DFT results

r2SCAN run on K3MoO4F (space group Pnma) finished: nearest neighbours (Mo–O) = 1.77 Å, nearest neighbours (K–F) = 2.59 Å
r2SCAN+rVV10 run on RbTlCdCl6 (space group P312) finished: nearest neighbours (Tl–Cl) = 2.61 Å, nearest neighbours (Cd–Cl) = 2.63 Å, nearest neighbours (Rb–Cl) = 3.23 Å
r2SCAN+rVV10 run on Tl8Br4Cl3F (space group C2/m) finished: nearest neighbours (Tl–F) = 2.80 Å, nearest neighbours (Tl–Cl) = 3.13 Å, nearest neighbours (Tl–Br) = 3.24 Å
r2SCAN+rVV10 run on Y4RuSe2 (space group Cmcm) finished: nearest neighbours (Y–Ru) = 2.74 Å, nearest neighbours (Y–Se) = 2.82 Å
r2SCAN+rVV10 run on YMnBr (space group P-3m1) finished: nearest neighbours (Mn–Mn) = 2.28 Å, nearest neighbours (Y–Br) = 2.93 Å
r2SCAN run on SrAg9Al2 (space group I41/amd) finished: nearest neighbours (Ag–Al) = 2.70 Å, nearest neighbours (Sr–Ag) = 3.50 Å
r2SCAN+rVV10 run on PdSbSe4 (space group C2/m) finished: nearest neighbours (Pd–Se) = 2.52 Å, nearest neighbours (Sb–Se) = 2.72 Å
r2SCAN+U run on KWF6 (space group P-1) finished: nearest neighbours (W–F) = 1.89 Å, nearest neighbours (K–F) = 2.82 Å
r2SCAN run on VPt4Zn3 (space group P4/mmm) finished: nearest neighbours (Pt–Zn) = 2.65 Å, nearest neighbours (V–Pt) = 2.70 Å
r2SCAN+rVV10 run on RbTlAl2Cl8 (space group R-3) finished: nearest neighbours (Al–Cl) = 2.14 Å, nearest neighbours (Tl–Cl) = 3.24 Å, nearest neighbours (Rb–Cl) = 3.40 Å
r2SCAN+rVV10 run on Ba2AgN (space group Cmcm) finished: nearest neighbours (Ba–N) = 2.68 Å, nearest neighbours (Ag–Ag) = 3.16 Å
r2SCAN+U run on FeSc(AsO4)2 (space group I-4m2) finished: nearest neighbours (As–O) = 1.68 Å, nearest neighbours (Fe–O) = 2.09 Å, nearest neighbours (Sc–O) = 2.11 Å